DFT results

| Formula | Space group | Theory | Result |
|---|---|---|---|
| ScMgCu2 | Fm-3m | DFT (r2SCAN) | plasma frequency 5.87 eV; v$_F$,rms 6.03 ×10⁵ m/s; product of electrical resistivity ρ and carrier mean free path λ 9.07 ×10⁻¹⁶ Ω m² |
| BaMgAg$_2$Ga | Imm2 | DFT (r2SCAN) | plasma frequency 4.28 eV; v$_F$,rms 5.68 ×10⁵ m/s; product of electrical resistivity ρ and carrier mean free path λ 16.8 ×10⁻¹⁶ Ω m²; smallest principal plasma frequency 3.24 eV; largest principal plasma frequency 5.01 eV; ρλ product along the best axis 12.1 ×10⁻¹⁶ Ω m² |
| MoFe$_3$ | Fm$\bar{3}$m | DFT (r2SCAN) | plasma frequency 4.53 eV; v$_F$,rms 4.10 ×10⁵ m/s; product of electrical resistivity ρ and carrier mean free path λ 10.7 ×10⁻¹⁶ Ω m²; current spin polarisation P -3 % |
| NiPd$_4$AlP | P4/mmm | DFT (r2SCAN) | plasma frequency 3.02 eV; v$_F$,rms 6.00 ×10⁵ m/s; product of electrical resistivity ρ and carrier mean free path λ 34.6 ×10⁻¹⁶ Ω m²; smallest principal plasma frequency 2.83 eV; largest principal plasma frequency 3.37 eV; ρλ product along the best axis 28.3 ×10⁻¹⁶ Ω m² |
| Ta$_2$Ni$_2$Ga | Cmmm | DFT (r2SCAN) | plasma frequency 4.60 eV; v$_F$,rms 4.47 ×10⁵ m/s; product of electrical resistivity ρ and carrier mean free path λ 10.8 ×10⁻¹⁶ Ω m²; smallest principal plasma frequency 3.01 eV; largest principal plasma frequency 5.83 eV; ρλ product along the best axis 7.02 ×10⁻¹⁶ Ω m² |
| LaMg$_2$Al$_9$ | R$\bar{3}$m | DFT (r2SCAN) | plasma frequency 5.63 eV; v$_F$,rms 7.28 ×10⁵ m/s; product of electrical resistivity ρ and carrier mean free path λ 12.4 ×10⁻¹⁶ Ω m²; smallest principal plasma frequency 5.62 eV; largest principal plasma frequency 5.65 eV; ρλ product along the best axis 12.1 ×10⁻¹⁶ Ω m² |
| BaMg$_2$Zn$_2$Sn$_2$ | R$\bar{3}$m | DFT (r2SCAN) | plasma frequency 3.35 eV; v$_F$,rms 7.21 ×10⁵ m/s; product of electrical resistivity ρ and carrier mean free path λ 33.9 ×10⁻¹⁶ Ω m²; smallest principal plasma frequency 2.63 eV; largest principal plasma frequency 3.66 eV; ρλ product along the best axis 29.7 ×10⁻¹⁶ Ω m² |
| PaCr2B6 | Immm | DFT (r2SCAN) | plasma frequency 3.66 eV; v$_F$,rms 3.23 ×10⁵ m/s; product of electrical resistivity ρ and carrier mean free path λ 12.9 ×10⁻¹⁶ Ω m²; smallest principal plasma frequency 2.75 eV; largest principal plasma frequency 4.27 eV; ρλ product along the best axis 9.78 ×10⁻¹⁶ Ω m² |